First-principles data

Calculations on monoclinic Hf4 Pd1 Sb1 Ti2 (Pm) with WC (remark: doubtful: it includes the strain energy of another functional's geometry) yield an energy of mixing from Ti6PdSb and Hf6PdSb in the Pm-3 structure of 18.03 meV/atom. With r²SCAN, we obtain for the $\mathrm{N_{O}}$ defect (next to 1 Si) in tetragonal Ge1 O8 Si2 Sn1 (P-4) (1 in 16) a substitution energy of 4.9 eV. With PBEsol, we obtain for the $\mathrm{Pd_{Ti}}^{0}$ defect in hexagonal In1 Pd1 Ti1 (P6$_3$/mmc) (36-atom cell) a density of states within about 0.4 eV of the Fermi level of 0.678 states/eV per atom. Calculations on a neutral Hf vacancy (5-fold site) in Hf2BN (Cmcm) (32-atom cell, from the pure elements) with LDA (remark: doubtful: it includes the strain energy of another functional's geometry) yield a formation energy of 3.4 eV. With PBEsol, we obtain for a (010)-oriented monoclinic Al2 C4 Ta1 Ti1 surface (C2/m) (7.7 Å film) a surface energy of 2.9 J/m². Calculations on a (10-10)-oriented hexagonal Gd1 Pd1 Tl1 surface (P-62m) (6.7 Å film) with CHGNet 0.3.0 (machine-learned potential) yield a surface energy of 0.6 J/m². With r²SCAN, we obtain for the $\mathrm{As_{Te}}$ defect in cubic Li8 S3 Te1 (Pm-3m) (1 in 4) a lattice constant a of 5.871 Å and a change in volume per atom of -1.303 %. Calculations on the $\mathrm{Te_{I}}$ defect in tetragonal Br1 H2 I1 Sr2 (P4mm) (1 in 8) with MGGAC (remark: doubtful: differences from other cells or methods may come from unequal k-meshes, smearings or other settings) yield a largest spin moment on one atom of 0.412 μB.